Computed values

[HSE06] Cd4BeS5 (I-4): electronic permittivity = 5.20, lowest optical vibration at Γ = 66 cm⁻¹, highest vibration at Γ, with the longitudinal shift = 515 cm⁻¹
[r²SCANh] NaCaTiTaO6 (Pc): electronic permittivity = 4.80, lowest optical vibration at Γ = 81 cm⁻¹, highest vibration at Γ, with the longitudinal shift = 897 cm⁻¹
[r²SCAN] ordered Bi2Te1.5S1.5 (R3m, no. 160): electronic permittivity = 16.69
[HSE06] B-Nb2O5: electronic permittivity = 5.08, lowest optical vibration at Γ = 101 cm⁻¹, highest vibration at Γ, with the longitudinal shift = 1006 cm⁻¹
[PBE0] MgO (Pm-3m): electronic permittivity = 3.35, lowest optical vibration at Γ = 122 cm⁻¹, highest vibration at Γ, with the longitudinal shift = 639 cm⁻¹; vs measured: MgO (cubic, Fm-3m): electronic permittivity 2.964
[r²SCAN0] lead tantalum fluoride (PbTaF7) (P2_1/m, no. 11): electronic permittivity = 2.65, lowest optical vibration at Γ = 30 cm⁻¹, highest vibration at Γ, with the longitudinal shift = 681 cm⁻¹
[r²SCAN0] X2-Sc2SiO5: electronic permittivity = 3.26, lowest optical vibration at Γ = 121 cm⁻¹, highest vibration at Γ, with the longitudinal shift = 1086 cm⁻¹
[HSEsol] copper cadmium gallium telluride (CuCd2GaTe4) (I-4, no. 82): electronic permittivity = 8.39, lowest optical vibration at Γ = 44 cm⁻¹, highest vibration at Γ, with the longitudinal shift = 224 cm⁻¹
[HSE06] sodium indium tungsten oxide (NaInW2O8) (P2/c, no. 13): electronic permittivity = 3.75, lowest optical vibration at Γ = 57 cm⁻¹, highest vibration at Γ, with the longitudinal shift = 1019 cm⁻¹
[r²SCANh] Ba2Ti6O11N2 (Cm, no. 8): electronic permittivity = 5.37, lowest optical vibration at Γ = 76 cm⁻¹, highest vibration at Γ, with the longitudinal shift = 904 cm⁻¹
[HSE06, on the structure from r²SCAN+U] magnesium iron chromium oxide (MgFe3Cr8O16) (P-4m2, no. 115): electronic permittivity = 4.64
[r²SCAN] zinc tin selenide (Zn2SnSe4) (I-42m, no. 121): electronic permittivity = 6.97, lowest optical vibration at Γ = 73 cm⁻¹, highest vibration at Γ, with the longitudinal shift = 248 cm⁻¹, mean frequency of the polar vibrations = 155 cm⁻¹
[r²SCAN] Zr3SiO8 (I-42m, no. 121): electronic permittivity = 4.62, lowest optical vibration = 131 cm⁻¹, highest vibration at Γ, with the longitudinal shift = 926 cm⁻¹, largest principal refractive index = 2.17, largest principal Born charge of Zr = 6.21 e
[r²SCAN0] Na3Lu(PO4)2 (Pnnm): electronic permittivity = 2.49, lowest optical vibration at Γ = 43 cm⁻¹, highest vibration at Γ, with the longitudinal shift = 1239 cm⁻¹
[HSE06] scandium gallium oxide (ScGaO3) (C2/m, no. 12): electronic permittivity = 3.60, lowest optical vibration at Γ = 98 cm⁻¹, highest vibration at Γ, with the longitudinal shift = 807 cm⁻¹
[HSE06, on the structure from r²SCAN+U] LuMoO4 (C2/c): electronic permittivity = 4.79
[B3LYP] ordered CdTe0.25Se0.75 (Pmm2, no. 25): electronic permittivity = 6.74, lowest optical vibration at Γ = 39 cm⁻¹, highest vibration at Γ, with the longitudinal shift = 189 cm⁻¹
[r²SCAN] pyrochlore Nd2Sn2O7: electronic permittivity = 4.16, lowest optical vibration at Γ = 64 cm⁻¹, highest vibration at Γ, with the longitudinal shift = 708 cm⁻¹
[HSEsol] ordered GaSb0.5P0.5 (P-4m2, no. 115): electronic permittivity = 11.44, lowest optical vibration at Γ = 78 cm⁻¹, highest vibration at Γ, with the longitudinal shift = 354 cm⁻¹
[r²SCANh] strontium tantalum oxide (Sr2Ta2O7) (Cmcm, no. 63): electronic permittivity = 3.94, lowest optical vibration at Γ = 5 cm⁻¹, highest vibration at Γ, with the longitudinal shift = 894 cm⁻¹
[r²SCAN0] langasite-type Sr3Al3NbSi2O14: electronic permittivity = 2.91, lowest optical vibration at Γ = 78 cm⁻¹, highest vibration at Γ, with the longitudinal shift = 1081 cm⁻¹
[PBE0] ordered Ba0.25Sr0.75O (Pm-3m, no. 221): electronic permittivity = 3.44, lowest optical vibration at Γ = 92 cm⁻¹, highest vibration at Γ, with the longitudinal shift = 466 cm⁻¹
[r²SCANh] zincblende MgSe (F-43m, no. 216): electronic permittivity = 4.15, lowest optical vibration at Γ = 273 cm⁻¹, highest vibration at Γ, with the longitudinal shift = 344 cm⁻¹; vs measured: MgSe (rock-salt, Fm-3m): electronic permittivity 5.95
[r²SCANh] orthorhombic Cu2ZnSiS4: electronic permittivity = 6.14, lowest optical vibration at Γ = 66 cm⁻¹, highest vibration at Γ, with the longitudinal shift = 553 cm⁻¹